Computed values

With DFT-PBEsol, we obtain for a Si-on-Al substitution (Si(Al)) (next to 3 C) in rhombohedral Al8C3N4 in R-3m, No. 166 (Si doping level: 12.5%) a mean density of states in a window of roughly ±0.4 eV centred on EF of 0.135 states/eV per atom.
With LAK, we obtain for a Bi-on-Si substitution (Bi(Si)) in rhombohedral Pt3Li4Si in R32, No. 155 (sublattice concentration 1/4) a mean density of states in a window of roughly ±0.4 eV centred on EF of 0.250 states/eV per atom.
With r2SCAN+SOC, we obtain for a P-on-S substitution (P(S)) in monoclinic Y5Se5S2 in C2/m, No. 12 (sublattice concentration 1/6) a mean density of states in a window of roughly ±0.4 eV centred on EF of 0.140 states/eV per atom.
With HSEsol, we obtain for the neutral Zn vacancy (V(Zn)) (14-fold site) in rhombohedral Zn4AgAu3 in R-3m, No. 166 (32 atoms per supercell) a mean density of states in a window of roughly ±0.4 eV centred on EF of 0.213 states/eV per atom.
Calculations on VFeIrPt in Pmmm with DFT-r2SCAN (remark: doubtful) yield a mean density of states in a window of roughly ±0.4 eV centred on EF of 0.540 states/eV per atom, a DOS spin polarization near EF of -63.53 % and a largest local spin magnetic moment μ_spin of 3.107 μ_B.
Calculations on Ge3Si2C in I-4m2 with DFT (LDA) yield a mean density of states in a window of roughly ±0.4 eV centred on EF of 0.053 states/eV per atom.
Calculations on a W-on-Sc substitution (W(Sc)) in tetragonal Pt2RhSc in P4/mmm, No. 123 (sublattice concentration 1/8) with DFT (LDA) yield a mean density of states in a window of roughly ±0.4 eV centred on EF of 0.728 states/eV per atom.
With SCAN+rVV10, we obtain for Ti2Sb2TeSe in Imm2 a mean density of states in a window of roughly ±0.4 eV centred on EF of 0.295 states/eV per atom.
Calculations on a neutral Ni vacancy (12-fold site) in Ni5Si2 in Cccm (28-atom cell) with DFT (LDA) yield a mean density of states in a window of roughly ±0.4 eV centred on EF of 0.568 states/eV per atom.
Calculations on the neutral Mo vacancy (V(Mo)) (site 1 of 2) in hexagonal AlMo4GeC2 in P-6m2, No. 187 (32 atoms per supercell) with LAK yield a mean density of states in a window of roughly ±0.4 eV centred on EF of 0.500 states/eV per atom.
With DFT-PBEsol, we obtain for MnAu2Ag6 in P-1 a mean density of states in a window of roughly ±0.4 eV centred on EF of 0.340 states/eV per atom, a DOS spin polarization near EF of -18.64 % and a largest local spin magnetic moment μ_spin of 4.080 μ_B.
Calculations on TaCrGa in C2/m with DFT-PBEsol yield a mean density of states in a window of roughly ±0.4 eV centred on EF of 0.752 states/eV per atom.
Calculations on the neutral Se vacancy (V(Se)) (site 1 of 6) in trigonal Pt3TaSe6Te2 in P3m1, No. 156 (36 atoms per supercell) with mBEEF yield a mean density of states in a window of roughly ±0.4 eV centred on EF of 0.290 states/eV per atom.
With DFT-r2SCAN, we obtain for In substituting for Si in GdFeSi in P4/nmm (1 in 8) (remark: doubtful: it relaxed to a cell whose proportions differ from the given one's by over 8%) a mean density of states in a window of roughly ±0.4 eV centred on EF of 0.660 states/eV per atom, a DOS spin polarization near EF of 12.64 %, a net μ_spin per cell of 63.3 μ_B and a largest local spin magnetic moment μ_spin of 7.406 μ_B.
With DFT-r2SCAN, we obtain for Mg3Zr2Ga3 in Pmmm a mean density of states in a window of roughly ±0.4 eV centred on EF of 0.329 states/eV per atom.
Calculations on a W-on-Ta substitution (W(Ta)) (site 1 of 3) in rhombohedral Ta5Hf2C7 in R-3m, No. 166 (W doping level: 5%) with DFT-PBEsol yield a mean density of states in a window of roughly ±0.4 eV centred on EF of 0.283 states/eV per atom.
Calculations on a neutral Cu vacancy (site 3 of 3) in Mg2ScCu9 in C2/m (36-atom cell) with DFT-HSE06 yield a mean density of states in a window of roughly ±0.4 eV centred on EF of 0.356 states/eV per atom.
Calculations on tetragonal ZnRh9Nb2 in P4/mmm, No. 123 with HSE03 yield a mean density of states in a window of roughly ±0.4 eV centred on EF of 0.577 states/eV per atom.
Calculations on a neutral Mo-on-Zr antisite in ZrNbMo in Imma (36-atom cell) with DFT-HSE06 yield a mean density of states in a window of roughly ±0.4 eV centred on EF of 0.813 states/eV per atom.
Calculations on a Hf-on-Ta substitution (Hf(Ta)) in cubic NiTa3 in Pm-3n, No. 223 (sublattice concentration 1/24) with DFT-PBEsol yield a mean density of states in a window of roughly ±0.4 eV centred on EF of 0.953 states/eV per atom.
With r2SCAN+D3(BJ), we obtain for a Mg-on-Cu substitution (Mg(Cu)) in auricupride (Cu3Au) (Mg doping level: 4.17%) (remark: doubtful) a mean density of states in a window of roughly ±0.4 eV centred on EF of 0.288 states/eV per atom.
With DFT-r2SCAN, we obtain for monoclinic Pt2Ca3Ge3 in P21/m, No. 11 a mean density of states in a window of roughly ±0.4 eV centred on EF of 0.465 states/eV per atom.
Calculations on the neutral Cu vacancy (V(Cu)) in cubic Cu4AuHf in F-43m, No. 216 (24 atoms per supercell) with DFT-PBEsol yield a mean density of states in a window of roughly ±0.4 eV centred on EF of 0.419 states/eV per atom.
With r2SCAN+D3(BJ), we obtain for rhombohedral NbBSe in R-3m, No. 166 (remark: doubtful) a mean density of states in a window of roughly ±0.4 eV centred on EF of 0.181 states/eV per atom.
Calculations on a neutral O interstitial (O(i)) in tetragonal VBaO2H in P4/mmm, No. 123 (30 atoms per supercell) with r2SCAN+D3(BJ)-ATM yield a mean density of states in a window of roughly ±0.4 eV centred on EF of 0.253 states/eV per atom, a DOS spin polarization near EF of 99.96 %, a net μ_spin per cell of 12 μ_B and a largest local spin magnetic moment μ_spin of 1.572 μ_B.
Calculations on a Rh-on-Pt substitution (Rh(Pt)) (11-fold site) in trigonal Pt2Si in P31m, No. 157 (sublattice concentration 1/18) with DFT-r2SCAN yield a mean density of states in a window of roughly ±0.4 eV centred on EF of 0.233 states/eV per atom.
With DFT-HSE06, we obtain for neutral Sc on the Au site (Sc(Au)) in tetragonal AuPd2Sc5 in I4/mcm, No. 140 (32 atoms per supercell) a mean density of states in a window of roughly ±0.4 eV centred on EF of 0.734 states/eV per atom.
With r2SCAN+SOC, we obtain for neutral C on the P site (C(P)) in hexagonal AlNb4C2P in P-6m2, No. 187 (32 atoms per supercell) a mean density of states in a window of roughly ±0.4 eV centred on EF of 0.372 states/eV per atom.
With DFT-r2SCAN, we obtain for BaPdGa in P63/mmc a mean density of states in a window of roughly ±0.4 eV centred on EF of 0.781 states/eV per atom.
With DFT-r2SCAN, we obtain for rhombohedral PuO in R-3m, No. 166 (remark: doubtful: it relaxed to a cell whose proportions differ from the given one's by over 8%) a mean density of states in a window of roughly ±0.4 eV centred on EF of 0.576 states/eV per atom and a largest local spin magnetic moment μ_spin of 4.552 μ_B.
With DFT-PBEsol, we obtain for Zr4AuN3 in P63/mmc a mean density of states in a window of roughly ±0.4 eV centred on EF of 0.424 states/eV per atom.
With revTPSS, we obtain for As substituting for Sn in HfPd9Sn2 in P4/mmm (1 in 4) a mean density of states in a window of roughly ±0.4 eV centred on EF of 0.334 states/eV per atom.